* Sr2SiF8 in C2/m, No. 12: WC electron effective mass 0.56 electron masses
* KAuSe in Pnma: TASK electron effective mass 0.53 electron masses
* Cd3Zn2S4Se in R3m, No. 160: r2SCAN electron effective mass 0.15 electron masses
* Rb2CdCl2Br2 in I4/mmm, No. 139: r²SCAN+D3(BJ)-ATM electron effective mass 0.46 electron masses
* Ag2ZnO2 in Ibam, No. 72: PBEsol electron effective mass 0.41 electron masses
* ScGaAl2N4 in Pmm2, No. 25: mBEEF electron effective mass 0.57 electron masses
* AlPS2TeSe in P1, 1 + 1 superlattice: mTASK electron effective mass 0.79 electron masses
* K2NaLiTeSe in I212121: r²SCAN+D4 electron effective mass 0.27 electron masses
* Pb3ZnSe4 in Amm2, No. 38: WC (remark: doubtful) electron effective mass 0.20 electron masses
* Al2PAs in C2/m, No. 12: r2SCAN (remark: doubtful) electron effective mass 0.21 electron masses
* SrPb3O4 in Pm, No. 6: r2SCAN electron effective mass 0.35 electron masses
* AgVF6 in C2/m, No. 12: r2SCAN (remark: doubtful) electron effective mass 3.43 electron masses
* CsBi2F7 in Cmmm, No. 65: optB88-vdW (remark: doubtful) electron effective mass 0.63 electron masses
* Ba2SrCaS4 in P2/m, No. 10: r2SCAN (remark: doubtful) electron effective mass 0.45 electron masses
* MgZn3F8 in Immm: r2SCAN electron effective mass 0.48 electron masses
* PNSe in I2_12_12_1, No. 24: LDA electron effective mass 0.73 electron masses
* BaMgOS in P6_3mc, No. 186: PBEsol+U+D4 electron effective mass 0.30 electron masses
* Ag2SI4 in I4/m, No. 87: optB88-vdW electron effective mass 0.56 electron masses
* Cu4Zn2SiGeS8 in Pm, No. 6: r2SCAN electron effective mass 0.26 electron masses
* FeAlGa in Fdd2, No. 43: HSE06 (remark: doubtful) electron effective mass 2.37 electron masses
* Cu2AlBSe4 in I-4, No. 82: r²SCAN+SOC electron effective mass 0.16 electron masses
* ScAlN2 in R3m, No. 160: PBEsol (remark: doubtful) electron effective mass 1.70 electron masses
* PbB2ZrS3O3 in P1, No. 1: TASK electron effective mass 1.25 electron masses
* Mg2Ga2Se5 in P-3m1, No. 164: r²SCAN+D3(BJ) electron effective mass 0.15 electron masses